DFT results

BiAs7Te12 (space group Pm, #6); r2SCAN+D3(BJ); mean distance from the Te site to its first shell of neighbours: 2.825 Å
WMo2SiN2 (space group P4mm); PET-OMat-S (machine-learned potential) (remark: without LO-TO splitting); top optical phonon: 530 cm⁻¹
Ca2BiPO6 (space group Cmc21); DD-RSH-CAM; computed smallest direct gap: 6.070 eV
NbWC2 (space group Pmm2); PET-OMAD-S (machine-learned potential); volume: 11 Å³ per atom
GeBi2Sb2Te7 (space group P-3m1, #164), -0.75% uniaxial strain along [11-20]; LDA; energy relative to the unstrained cell: 0.335 meV/atom; uniaxial stress, positive in tension: -0.469 GPa
Pb2Ge3O8 (space group C2/m); r²SCAN; density: 7.111 g/cm³; mean distance to the nearest neighbour: 1.945 Å; lattice constant a: 12.94 Å; lattice constant b: 5.833 Å; lattice constant c: 4.986 Å; β of the conventional cell: 109.3 °
Nb5Ir (space group Cmmm, #65), at 4 GPa; r²SCAN; density of states within about 0.2 eV of the Fermi level: 0.546 states/eV per atom
YMnCoGe2 (space group I-4m2, #119); r²SCAN (remark: doubtful: it includes the strain energy of another functional's geometry); energy of formation: -0.6 eV per atom
Nb2MoO8 (space group Cmm2); DD-RSH-CAM; computed band gap: 3.2 eV
YGaH4F2 (space group I4/mmm, #139); HSE06 (remark: doubtful: it includes the strain energy of another functional's geometry); energy of formation: -1.2 eV per atom
SrIrGe3 (space group I4mm), +1.5% uniaxial strain along [110]; r²SCAN; lattice constant a: 4.505 Å; lattice constant c: 10.06 Å; density: 8.097 g/cm³; mean distance to the nearest neighbour: 2.608 Å; shortest distance from Sr to its first shell of neighbours: 3.278 Å; longest distance from Sr to its first shell of neighbours: 3.554 Å
CH7Ga3O (space group P-1, #2), -3.6% biaxial strain in the (010) plane; r2SCAN0; computed smallest direct gap: 4.689 eV
dimanganese nitride (space group Pnnm, #58), +1% biaxial strain in the (001) plane; MS2; density of states within about 0.2 eV of the Fermi level: 0.515 states/eV per atom; spin polarisation near the Fermi level: -8.77 %; largest spin moment on one atom: 2.463 μB [experimental value: unstrained Mn2N (orthorhombic, Pbcn): ordered moment = 1.6 μB (for Mn, 120 K)]
Si7C (space group Pm, #6), +1% biaxial strain in the (100) plane; Tersoff (force field); energy relative to the unstrained cell: 2.642 meV/atom; mean in-plane stress, positive in tension: 2.461 GPa
YbLa2O4I (space group P4/mmm, #123), +1% biaxial strain in the (001) plane; r²SCAN; volume: 20 Å³ per atom
InBiS2 (space group C2/m, #12), at 6 GPa; PBEsol; lattice constant a: 16.34 Å; lattice constant b: 3.622 Å; lattice constant c: 6.112 Å; density: 7.133 g/cm³; mean distance to the nearest neighbour: 2.572 Å; shortest distance from S to its first shell of neighbours: 2.533 Å
Pt2NiAgCo8 (space group P2/m, #10); EAM (force field); volume: 12 Å³ per atom
PbSn2S3 (space group Immm, #71); SevenNet-0 (machine-learned potential); volume: 26 Å³ per atom
Ag2CdSTe (space group P3m1, #156); PBEsol; density: 6.847 g/cm³; mean distance to the nearest neighbour: 2.635 Å; lattice constant a: 4.332 Å; lattice constant c: 7.278 Å; mean distance from the Ag site to its first shell of neighbours: 2.864 Å
ludlockite PbFe4As10O22, +1% biaxial strain in the (001) plane; LDA (remark: not the ground state); computed band gap: 0.0 eV
Sr4PdCuZn2 (space group P-6m2); r2SCAN+D3(BJ); volume: 32 Å³ per atom
Bi3RuFe2O9 (space group P-3m1, #164); HSE06; net moment: 0.7 μB per atom
Ti6PdSn (space group P3, #143); PET-OMAD-S (machine-learned potential); energy of formation: -0.4 eV per atom
Ca2CdPBi (space group Cmc21), -1.5% uniaxial strain along [100]; SevenNet-l3i5 (machine-learned potential) (remark: doubtful: it relaxed to a cell whose proportions differ from the given one's by over 8%); volume: 27 Å³ per atom